Computed values

## alpha-cristobalite SiO2 (101) surface carrying 4.9 × 10¹⁴ single silanols/cm², band of the O-H stretch of hydrogen-bonded OH bonded to Si (one mode per cell) at the reacting site after the step Hf-O-H* + ZrCl4 → Hf-O-ZrCl3* + HCl (earlier: HfCl4 binds at O-H and loses Cl as HCl, then H2O replaces the grafted group's Cl with OH, releasing HCl (three times)), lateral cell size 1.6 nm²
rev-vdW-DF2 results
remark: such values missed their lab check in r2SCAN+rVV10; the product may have lower forms
harmonic frequency: 3396 cm^-1

## clean Si(001)-2×1, band of the bend of SiH bonded to three Si (2 modes per cell) at the reacting site after the step SiH3CH3(g) → SiH2CH3* + H* (at the two atoms of one dimer (bare Si and bare Si)), 2.4 nm² cell
DFT-PBEsol results
remark: the product may have lower forms
mean harmonic wavenumber weighted by IR intensity: 581 cm^-1